Calculated properties

| Formula | Symmetry | Method | RPA exfoliation energy [meV Å⁻²] |
|---|---|---|---|
| MoONH | P3m1, no. 156 | the RPA on parting layers (on PBEsol's orbitals, with r2SCAN+rVV10's spacing and relaxation) | 69.8 |
| V3O6(AsO4) | P-4m2, no. 115 | the RPA on parting layers (on PBEsol's orbitals, with r2SCAN+rVV10's spacing and relaxation) | 17.1 |
| TlRhO2(OH)2 | Pm, no. 6 | the RPA on parting layers (on PBEsol's orbitals, with r2SCAN+rVV10's spacing and relaxation) | 63.1 |
| NaSnP | R3m, no. 160 | the RPA on parting layers (on PBEsol's orbitals, with r2SCAN+rVV10's spacing and relaxation) | 64.2 |
| Si4B2O11 | P-1, no. 2 | the RPA on parting layers (on PBEsol's orbitals, with r2SCAN+rVV10's spacing and relaxation) | 5.5 |
| LiSnN | P63mc | the RPA on parting layers (on PBEsol's orbitals, with r2SCAN+rVV10's spacing and relaxation) | 60.7 |
| Sn2(OH)Cl2F3 | P1 | the RPA on parting layers (on PBEsol's orbitals, with r2SCAN+rVV10's spacing and relaxation) | 30.0 |
| AlMo3Si2ON8H3 | Cm, no. 8 | the RPA on parting layers (on PBEsol's orbitals, with r2SCAN+D4's spacing and relaxation) | 49.1 |
| AlO(OH) | P63mc, no. 186 | the RPA on parting layers (on PBEsol's orbitals, with r2SCAN+rVV10's spacing and relaxation) | 120.3 |